Computed values

Q: What does rev-vdW-DF2 give for the reaction Me-amd* → CH3NC(CH3)NCH2* + H* on Ir(111) (Me-amd: N,N'-dimethylacetamidinate)?
A: The length of the breaking C-H bond in the transition state is 1.41 Å, the abs(ν_imag) at the TS, rigid slab is 696 cm-1, the net Bader charge of the adsorbate at the transition state is -0.17 e and the zero-point vibrational energy correction to the forward reaction barrier is -0.15 eV.

Q: What does rev-vdW-DF2 give for the reaction CHCCHCHCC* + O* → CCCHCHCC* + OH* on Mo(110)?
A: The length of the breaking C-H bond in the transition state is 1.54 Å, the H-O bond length in the transition state (forming bond) is 1.25 Å, the abs(ν_imag) at the TS, rigid slab is 1588 cm-1, the net Bader charge of the adsorbate at the transition state is -3.27 e and the zero-point vibrational energy correction to the forward reaction barrier is -0.15 eV.

Task: estimate the rev-vdW-DF2 result for the reaction dmbd* → CH3C(CH)C(CH2)CH3* + H* on Ru(10-15) (dmbd: 2,3-dimethylbutadiene).
Answer: length of the breaking C-H bond in the transition state 1.75 Å, abs(ν_imag) at the TS, rigid slab 821 cm-1, net Bader charge of the adsorbate at the transition state -0.48 e and zero-point vibrational energy correction to the forward reaction barrier -0.17 eV